{"compound": "Ta3WMo4N4", "space_group": "P4mm", "system": "+1.5% biaxial strain in the (001) plane", "method": "DFT-PBEsol", "calculated band gap [eV]": 0.00}
{"compound": "SiGe", "space_group": "I212121", "method": "HSE06@PBE", "calculated band gap [eV]": 0.96, "experiment": "Si0.5Ge0.5 (alloy, amorphous): optical gap = 1.43 eV (film, hydrogenated a-Si,Ge:H, about 50 at.% Ge, magnetron sputtered, Tauc plot)"}